DFT results

Within r²SCAN, Pb7Se3Te4 in R3m is found to have an E_form of -0.58 eV per atom.
Sr2Mg2SiGa in P2_1/m was studied in r²SCAN, where its E_form equals -0.42 eV per atom.